{"compound": "Sn2InCu3Ag2", "space_group": "Pm", "system": "biaxially strained by -2% in the (100) plane", "method": "GGA-PBE", "cell volume per atom [Å^3/atom]": 18}
{"compound": "alpha-quartz silica", "system": "under uniaxial strain of -2% in the [0001] direction", "method": "GGA-PBEsol", "E_strain [meV per atom]": 1.737, "applied uniaxial stress (σ > 0 for tension) [GPa]": -1.851}
{"compound": "Sn2W2S7Se", "space_group": "Cm", "method": "rev-vdW-DF2", "cell volume per atom [Å^3/atom]": 22}
{"compound": "Si5C3Ge2", "space_group": "I-4m2", "system": "at a pressure of 1.5 GPa", "method": "GGA-PBE", "cell volume per atom [Å^3/atom]": 14}
{"compound": "WSSe", "space_group": "R3m", "method": "DFT-LDA", "G_VRH [GPa]": 49.45, "E_VRH [GPa]": 118.6, "C11 [GPa]": 237.7, "C12 [GPa]": 50.48, "C13 [GPa]": 20.46}
{"compound": "Pb5C3", "space_group": "Pmm2", "method": "LAK", "remark": "doubtful: it includes the strain energy of another functional's geometry", "ΔH_f [eV per atom]": 1.3}
{"compound": "SnSi3Ge4", "space_group": "P3m1", "system": "+2.4% biaxial strain in the (0001) plane", "method": "GGA-PBE", "E_strain [meV per atom]": 12.84, "average of the two in-plane principal stresses (tension taken as positive) [GPa]": 3.492}
{"compound": "potassium telluride (K2Te)", "space_group": "Pnma", "method": "GGA-PBEsol", "density ρ [g/cm^3]": 2.867, "average nearest-neighbour interatomic distance [angstrom]": 3.455, "cell parameter a [angstrom]": 8.636, "unit-cell edge length b [angstrom]": 5.277, "lattice parameter c [angstrom]": 10.46, "first-shell ⟨d⟩ at the K site [angstrom]": 3.954, "experiment": "K2Te (phase not stated): density 2.51 g/cm³ (cubic)"}
{"compound": "t-hafnium oxide", "system": "biaxially strained by +1% in the (001) plane", "method": "rSCAN", "theoretical minimum direct band gap [eV]": 5.182, "experiment": "unstrained HfO2 (phase not stated): smallest direct gap 5.9 eV"}
{"compound": "2H-gallium antimonide", "system": "biaxially strained by +3.6% in the (0001) plane", "method": "GGA-PBEsol", "cell volume per atom [Å^3/atom]": 30}
{"compound": "SnSi2Ge3", "space_group": "I-4m2", "system": "biaxially strained by +0.75% in the (001) plane", "method": "PET-OMat-S (machine-learned potential)", "softest optical mode frequency at q = 0 (negative if unstable) [cm-1]": 62.40}
{"compound": "zinc blende SiGe", "method": "r²SCAN", "relative energy E_rel (reference: Imm2 structure) [meV per atom]": 4.06}
{"compound": "Nb2WHfSi4", "space_group": "Pmmm", "system": "at a pressure of 20 GPa", "method": "GGA-PBEsol", "mean density of states in a window of roughly ±0.2 eV centred on E_F [states/eV per atom]": 0.471}
{"compound": "rhombohedral perovskite potassium niobate", "system": "biaxially strained by +2% in the (0001) plane", "method": "DFT-LDA", "remark": "doubtful", "direction-averaged hole mass m_h (harmonic mean) [m₀]": 1.565}
{"compound": "CdMgPI", "space_group": "P3m1", "system": "biaxially strained by +1% in the (0001) plane", "method": "r2SCAN+D3(BJ)", "theoretical minimum direct band gap [eV]": 0.831}
{"compound": "lithium strontium orthosilicate (Li2SrSiO4)", "space_group": "P3_121", "method": "GGA-PBEsol", "cell parameter a [angstrom]": 5.012, "lattice parameter c [angstrom]": 12.42, "density ρ [g/cm^3]": 3.569, "average nearest-neighbour interatomic distance [angstrom]": 1.833, "smallest first-neighbour distance of lithium [angstrom]": 1.931, "longest Li–neighbour distance in the first coordination sphere [angstrom]": 2.005, "experiment": "a = 5.023, c = 12.457 Å"}